Simulation summary

clean NiSi(010) surface (indexed in Pnma with b as the shortest axis), Cl atom (bonded to Ge, and to Si of the surface) of intact adsorbed GeCl4, coverage 0.89 per nm²; PBEsol ΔSCF on r²SCAN+rVV10 geometries (remark: its lab check passed, but had no case like this; the thin slab distorts; the surface is metastable, as it has a lower form; partly dissociated, with a bond stretched by over 18%; at best metastable, as a reacted form is lower); core-level Cl 2p3/2 binding energy (from the Fermi level, calibrated to one measured line): 199.11 eV
clean InAs(110) surface, Cl atom (in Cl3Hf; bonded to Hf; Cl-Hf 2.33 Å; one of 2 alike) of the adsorbed product of the step HfCl4 → HfCl3* + Cl*, coverage 0.64 per nm²; r²SCAN ΔSCF on r²SCAN+rVV10 geometries (remark: its lab check passed, but had no case like this; the product may have lower forms); core-level Cl 2p3/2 binding energy (from the vacuum level of the adsorbate-free surface, calibrated to one measured line): 204.66 eV
clean Ta(110), Cl atom (bonded to 3 Ta of the surface) of the adsorbed product of the step SiH2Cl2 → SiH2Cl* + Cl*, coverage 0.81 per nm²; r²SCAN ΔSCF on r²SCAN+rVV10 geometries (remark: its lab check passed, but had no case like this; the product may have lower forms); core-level Cl 2p3/2 binding energy (from the Fermi level, calibrated to one measured line): 199.73 eV
pristine (-111) facet of m-ZrO$_{2}$, Cl atom (bonded to Si; Cl-Si 2.04 Å; one of 2 alike) of intact adsorbed Si2Cl6, coverage 0.75 per nm²; r²SCAN ΔSCF on r²SCAN+rVV10 geometries (remark: its lab check passed, but had no case like this; at best metastable, as a reacted form is lower); core-level Cl 2p3/2 binding energy (from the vacuum level of the adsorbate-free surface, calibrated to one measured line): 204.80 eV
monoclinic HfO$_{2}$(-111) hydroxylated to 2.3 bridged and 2.3 terminal OH groups/nm², Cl atom (in Cl2OV; bonded to V, and to Hf of the surface) of the adsorbed product of the step O-H* + VOCl3 → O-VOCl2* + HCl, coverage 0.76 per nm²; HSE06 ΔSCF on r²SCAN+rVV10 geometries (remark: its lab check passed, but had no case like this; the product may have lower forms); core-level Cl 2p3/2 binding energy (from the vacuum level of the adsorbate-free surface, calibrated to one measured line): 203.88 eV
β-Si3N4(0001) with 6.0 F and 6.0 NH per nm², Cl atom (bonded to Zr; one of 4 alike) of intact adsorbed ZrCl4, coverage 0.67 per nm²; HSE06 ΔSCF on r²SCAN+rVV10 geometries (remark: its lab check passed, but had no case like this); core-level Cl 2p3/2 binding energy (from the vacuum level of the adsorbate-free surface, calibrated to one measured line): 204.63 eV
(101)-oriented α-cristobalite SiO$_{2}$ with surface concentrations of 2.4 × 10¹⁴ OSi(CH3)3/cm² and 2.4 × 10¹⁴ OH/cm², Cl atom (bonded to Sn; Cl-Sn 2.33 Å; one of 3 alike) of intact adsorbed SnCl4, coverage 0.61 per nm²; HSE06 ΔSCF on r²SCAN+rVV10 geometries (remark: its lab check passed, but had no case like this; one of several forms of this termination); core-level Cl 2p3/2 binding energy (from the vacuum level of the adsorbate-free surface, calibrated to one measured line): 204.45 eV
bare Si(100) slab with p(2×2) dimer buckling, Cl atom (in Cl3Mo; bonded to Mo) of reacted MoCl5 (split into Cl3Mo (on Si) and 2 × Cl (on Si)), coverage 0.85 per nm²; HSE06 ΔSCF on r²SCAN+rVV10 geometries (remark: its lab check passed, but had no case like this; other products may be lower); core-level Cl 2p3/2 binding energy (from the vacuum level of the adsorbate-free surface, calibrated to one measured line): 202.83 eV
bare W(110), Cl atom (in AlCl2; bonded to Al) of the adsorbed product of the step AlCl3 → AlCl2* + Cl*, coverage 0.88 per nm²; RPBE ΔSCF on r²SCAN+rVV10 geometries (remark: its lab check passed, but had no case like this; the product may have lower forms); core-level Cl 2p3/2 binding energy (from the Fermi level, calibrated to one measured line): 198.47 eV